Na2SrSe2 (space group No. 164)
functional: DFT (PBEsol)
C13: 21.95 GPa
C33: 51.37 GPa
C44: 22.77 GPa
Poisson's ratio (Voigt–Reuss–Hill average): 0.255
polycrystalline longitudinal sound velocity: 4.095 km/s
polycrystalline shear wave velocity: 2.349 km/s

CrPt4Zn (space group P4/mmm)
functional: DFT (PBEsol)
remark: not the ground state
C13: 192.6 GPa
C33: 351.8 GPa
C44: 108.2 GPa
largest atomic spin magnetic moment: 0.354 μ_B
Poisson's ratio (Voigt–Reuss–Hill average): 0.318
polycrystalline longitudinal sound velocity: 4.741 km/s

Rb2InBiI6 (space group R3)
functional: DFT (PBEsol)
C13: 11.34 GPa
C33: 12.50 GPa
C44: 7.36 GPa
Poisson's ratio (Voigt–Reuss–Hill average): 0.357
polycrystalline longitudinal sound velocity: 2.039 km/s
polycrystalline shear wave velocity: 0.961 km/s

Sr2AsI (space group No. 166)
functional: HSE06 hybrid DFT
C13: 15.59 GPa
C33: 41.94 GPa
C44: 15.23 GPa
Poisson's ratio (Voigt–Reuss–Hill average): 0.243
polycrystalline longitudinal sound velocity: 3.429 km/s
polycrystalline shear wave velocity: 1.999 km/s